First-principles data

1. full-Heusler SnNiRh2, ISPIN = 1: r2SCAN formation enthalpy -0.23 eV/atom
2. RbCsO in F-43m, cubic: r2SCAN+rVV10 formation enthalpy -1.12 eV/atom
3. Ir3Lu in P63/mmc, hexagonal: PBE formation enthalpy -0.41 eV/atom
4. W2Cl7 in P42/mmc, tetragonal: r2SCAN+U+rVV10 formation enthalpy -0.96 eV/atom
5. Co4Mn2GeSi in P4/mmm, tetragonal: PBE formation enthalpy -0.33 eV/atom
6. strontium fluoroberyllate in I41/a, tetragonal: r2SCAN0 formation enthalpy -4.00 eV/atom
7. FeNiOF3 in C2/m, monoclinic: r2SCAN+rVV10 formation enthalpy -2.17 eV/atom
8. EuCa3O4 in P4/mmm, tetragonal: r2SCAN formation enthalpy -3.14 eV/atom
9. Pb2AuPt2Y2 in P-4m2, tetragonal: r2SCAN formation enthalpy -0.81 eV/atom
10. ZnPtTe2Br2 in P3m1: r2SCAN+rVV10 formation enthalpy -0.66 eV/atom
11. PbInPd6 in Fm-3m, cubic: r2SCAN formation enthalpy -0.39 eV/atom
12. CuCr2Te4 in Fd-3m: PBE formation enthalpy -0.21 eV/atom
13. BiLi2Na in Fm-3m, cubic: r2SCAN+rVV10 formation enthalpy -0.60 eV/atom
14. BiDyRa2O6 in Fm-3m, cubic: r2SCAN+rVV10 formation enthalpy -2.70 eV/atom
15. AlVCo2 in Fm-3m, cubic: r2SCAN formation enthalpy -0.44 eV/atom
16. HfPtCu in P-62m: r2SCAN formation enthalpy -0.71 eV/atom